Computed values

r2SCAN gives the (10-11) surface of Y8CoIn3 (P63mc) (ending in Y over 2 Y and, on the other side, ending in 2 In over 2 Y) a mean surface energy of 1.17 J/m² and a mean tensile surface stress averaged over directions of 1.1 N/m.
HSE06 gives an Al atom occupying a Ti lattice site in Hf7TiO16 (#1) a transition level above valence band (0/-1) of 1.00 eV and a transition level below conduction band (0/-1) of 3.75 eV.